Crystal & Case & Functional & Remark & Result \\
\hline
the gas-phase reaction PPh3 → PPh2 + Ph & - & ωB97M-V//PBE0-D3(BJ) & not checked against measurements & bond dissociation enthalpy at 298 K 344.6 kJ/mol; Gibbs energy of reaction at 298 K and 1 bar 284 kJ/mol; Gibbs energy of reaction at 500 K and 1 bar 241 kJ/mol; Gibbs energy of reaction at 700 K and 1 bar 197 kJ/mol \\
gas-phase dissociation AlMe2(OMe)⁻ → AlMe2⁻ + OCH3 & - & ωB97M-V//ωB97X-D3(BJ) & not checked against measurements; the ion is at best metastable & dissociation energy at 0 K 3.90 eV \\
gas-phase reaction Zr(NMe2)4 → Zr(NMe2)3 + NMe2 & - & PBE0-D3(BJ) & - & Zr-N distance to the leaving ligand in the reactant 2.056 Å; total Wiberg-Mayer bond order to the leaving ligand 0.92; relaxed force constant of the bond that breaks 265 N/m; Bader charge on the leaving ligand in the reactant -0.60 e; electronic dissociation energy to unrelaxed fragments 386 kJ/mol \\
elementary step Ru(cyclo[C(CH$_2$CH$_2$)CHCHCHCH])(ads) → Ru(ads) + cyclo[C(CH$_2$CH$_2$)CHCHCHCH](ads) on the Ru(10$\bar{1}$1) surface & - & harmonic transition-state theory on optB88-vdW//rev-vdW-DF2 & the same calculation in rev-vdW-DF2 missed its lab check on barriers; DFT didn't follow the whole path & log10 of the forward rate constant in s⁻¹ (200 °C) -2.8; log10 of the forward rate constant in s⁻¹ (300 °C) -0.2; log10 of the forward rate constant in s⁻¹ (400 °C) 1.6; log10 of the backward rate constant in s⁻¹ (300 °C, per site at unit coverages) -1.1 \\
clean Pt(111) & reaction Mo(cht)(CO)3 → C10H7MoO3* + H* (by C-H scission; Mo(cht)(CO)3 = tricarbonyl(cycloheptatriene)molybdenum), 1.07 nm² cell, gas at 10 Pa & transition-state theory on optB88-vdW//r2SCAN+rVV10 & r2SCAN+rVV10 missed its lab check on sticking probabilities; a lower, reacted state exists; crowded by its periodic images; its electronic state is in doubt; the adsorbed molecule has a nearly broken bond & Arrhenius activation energy of the reaction from the adsorbed state (250 °C) 1.14 eV; log10 of the rate constant of the reaction from the adsorbed state in s⁻¹ (250 °C) 3.0 \\
a single Ir adatom on Si(100)-(2×1), with one Cl on each dimer atom & - & r2SCAN+rVV10 & this method missed its lab check on metal adatoms; the adatom is metastable, as it's lower once it enters or rearranges the surface; it lies within the top layers, so is no ordinary adatom & adsorption energy from the free atom (negative if bound) -5.946 eV \\
the second transition state in the aqueous cleavage of the Si-N bond of Si(NH2)3-NHSi(NH2)3 (a cluster model of silicon nitride) by water (helped by H3PO4) & 3 further explicit waters, etchant at 1 mol/L, associative path; at this point: H transfer & B3LYP-D4/C-PCM & - & Si-N distance (bond to the leaving group) 1.767 Å; magnitude of the imaginary frequency 649 cm-1 \\
gas-phase protolysis WH2Cp2 + N2H4 → WH(NH2NH)Cp2 + H2 & - & PW6B95-D3(BJ)//ωB97X-D3(BJ) & the same calculation in ωB97M-V missed its lab check on activation energies & activation enthalpy at 298 K (from separated reactants, singlet path) 248.5 kJ/mol \\